Compound & Symmetry & System & Theory & Atomic volume [Å^3/atom] \\
\hline
TiMo3 & R-3m & -1.5% biaxial strain in the (11-20) plane & EAM (force field) & 16 \\